Computed values

At the r2SCAN+rVV10 level, tetrakis(dimethylamido)hafnium adsorbed on a full inhibitor layer of diethyl sulfide (bound by Et2S → C2H5S* + C2H5*; 2.7 per nm²) on bare (110) face of tungsten (1.48 nm² surface unit cell) shows a minimum N(molecule)–H(inhibitor) distance of 2.45 Å, a vertical distance of the precursor's Hf above the undisturbed layer's highest heavy atom of 2.9 Å and an adsorbate net charge from Bader analysis of 0.01 e. At the rev-vdW-DF2 level, CH3N(CH)CCHN(CH2)CH2* ⟶ CH3N(C)CCHN(CH2)CH2* + H* at the Ni-terminated (100) facet of δ-phase Ni2Si (lattice constants b < a < c) shows a dTS(C-H), breaking bond of 1.64 Å, a TS imaginary mode frequency with a frozen slab (absolute value) of 676 1/cm, a net adsorbate charge at the transition state from Bader analysis of -1.18 e and an E_ZPE(TS) − E_ZPE(IS) of -0.15 eV. According to PBEsol on r2SCAN+rVV10 geometries, SrHfO3 perovskite (pseudomorphic (001) layer, equibiaxial strain -2%, crystal symmetry P21/m, pseudocubic axis convention a ≤ b) (remark: this method missed its lab check) has an ε∞ along a of 4.42, an ε∞ along b of 4.43 and an optical permittivity ε∞ along c of 4.49. According to HSE06 on r2SCAN+rVV10 geometries, w-AlN:La with La at 16.7% of cation sites ((0001) film under +1% biaxial strain, one quasirandom Al40La8N48 supercell, lowest of the unconstrained polarization-reversal paths found, 48 f.u. reversed) has a computed Eg (at the transition state) of 3.34 eV. At the HSE06 on r2SCAN geometries level, an O atom (bonded to 3 In and 1 Ga; 3.10 Å from the defect) at interstitial H (charge +1; as a hydroxyl; nearest metals In at 2.4 Å, In at 2.8 Å, In at 2.8 Å, In at 2.9 Å and Ga at 3.0 Å) in a-In–Ga–Zn–O with cation ratio In:Ga:Zn = 4:1:1 (remark: such values missed their lab check; a learned potential made the glass; the sign means little, as η is near 1) shows a C_Q(¹⁷O) of 2.67 MHz. According to transition-state theory on rev-vdW-DF2//r2SCAN+rVV10, the reaction F* + BF2* → BF3 (ligand's removal by a reducing agent's fragment; following BF3 → BF2* + F*; the grafted B is bonded to one Ru of the surface) on bare Ru(0001) (1.01 nm² cell) (remark: not checked against measurements) has a log10(k/s⁻¹) at 100 °C of 9.6, a log10(k/s⁻¹) at 200 °C of 10.2, a log10(k/s⁻¹) at 300 °C of 10.6 and a log10(k/s⁻¹) at 400 °C of 10.8. At the rev-vdW-DF2 level, an ordered monolayer of the phosphonic acid C6H6F9O3P (R-PO(OH)2 → RPO3H* + ½ H2, R = 1H,1H,2H,2H-perfluorohexyl) on Mo(110) (clean surface) (2.38 × 10¹⁴ molecules/cm², 1 per cell) (remark: this kind of calculation missed its lab check; such changes were mostly too negative) shows a work function shift relative to the uncoated surface of -0.02 eV. According to r2SCAN+rVV10, w-GaN:B with B at 20.8% of cation sites (no applied stress, one SQS realization with cell contents Ga38B10N48, uniformly poled (one domain)) (remark: this method missed its lab check; functionals disagree widely) has a piezo coefficient d33 of 0.7 pm/V and a d33,f with in-plane substrate clamping, along c of 0.19 pm/V. According to r2SCAN meta-GGA, an In atom (bonded to 5 O; to 6 O without the defect; 2.65 Å from the defect) at an O vacancy holding one H (charge -1; as H on metal; the missing O was bonded to 2 In and 2 Zn; nearest metals Zn at 1.7 Å, Zn at 1.9 Å, In at 2.7 Å, In at 2.7 Å and Ga at 3.2 Å) in amorphous InGaZnO4 (cooled at 270 K/ps) (remark: such values missed their lab check, which had only other elements; a learned potential made the glass; metals trap two of the electrons, and in HSE06 such forms are almost never as stable as charge +1; includes a lasting rearrangement of the glass) has a ¹¹⁵In quadrupolar coupling constant C_Q of 339 MHz and an electric field gradient asymmetry parameter of 0.59. According to ωB97M-V/SMD//B3LYP-D4 with no outer waters, the octahedral-to-trigonal-bipyramidal coordination change from singlet [InF(OH)(H2O)4]⁺ to singlet [InF(OH)(H2O)3]⁺ in water (balancing H2O in the liquid state) (remark: not checked against measurements) has a standard Gibbs free energy change at 25 °C of 14.9 kJ/mol. According to DFT (PBEsol), KTaO3 perovskite (+3% biaxial strain in the (001) film plane, Amm2 symmetry, axes of the pseudocubic cell with a ≤ b) (remark: not checked against measurements; the soft mode is very sensitive to the pseudopotentials) has an ionic polarization P_ion (nominal charges) of 26.3 μC cm⁻². At the DFT (PBEsol) level, the band of the rock of NH2 bonded to Si (mixed with the motion of the slab's own bonds; 3 modes per cell) at the reacting site before the step N-H* + Hf(NEtMe)4 → N-Hf(NEtMe)3* + HNEtMe on (101) facet of SiO2 (α-cristobalite) terminated by NH2 at an areal density of 4.9 nm⁻² (1.6 nm² supercell) (remark: not checked against measurements; one of several forms of this termination) shows an IR band intensity per simulation cell (electric field along the surface normal) of 2.6 km/mol.